Calculated properties

| crystal | system | theory | remark | ⁷¹Ga quadrupolar coupling constant C_Q [MHz] |
|---|---|---|---|---|
| amorphous InGaZnO4 | Ga atom (bonded to 4 O at 1.80 to 1.88 Å) (the highest in coupling of 3 such), defect-free, quenched sample 3 | HSE06 on r²SCAN geometries | such values missed their lab check; a learned potential made the glass | 21.7 |